With HSE06 ΔSCF on r2SCAN+rVV10 geometries, we obtain for a Cl atom (bonded to W) of intact adsorbed WCl6 on hydroxylated m-HfO2(-111) slab with 2.3 singly coordinated and 2.3 bridge-bonded OH groups per nm² of surface (at a coverage of 0.76/nm²) (remark: its lab check passed, but had no case like this; at best metastable, as a reacted form is lower; a bond of the surface opens; less sure, as electrons probably drifted into a level that the hole pulls down) a Cl 2p3/2 BE (vs. E_vac of the adsorbate-free surface, one-point calibration to experiment) of 203.72 eV.